Au2CuPbTe4 (Fmm2)
functional: DFT (r2SCAN)
mean density of states in a window of roughly ±0.4 eV centred on EF: 0.517 states/eV per atom

MgZn7O8 (C2/m), Al substituting for Zn (site 1 of 4), 1 in 21
functional: DFT (r2SCAN)
a-axis length: 9.999 Å
lattice parameter b: 3.014 Å
lattice parameter c: 10.47 Å
mean dopant-site bond length (CN = 6): 1.959 Å
lattice volume change on a per-atom basis: 0.537 %

MgBi2O6 (P42/mnm), nitrogen atom occupying an oxygen lattice site (N_O) (site 1 of 2), 1 in 24
functional: hybrid DFT (HSE06)
remark: doubtful: it includes the strain energy of another functional's geometry
substitutional energy: 4.40 eV

(100) ordered BeSn0.5Ge0.5P2 surface (I-4), 7.9 Å film
functional: DFT (r2SCAN)
nearest-neighbor distance averaged over all atoms: 2.211 Å
height difference between the highest and lowest nuclei in the film: 7.131 Å
minimum interatomic distance: 2.089 Å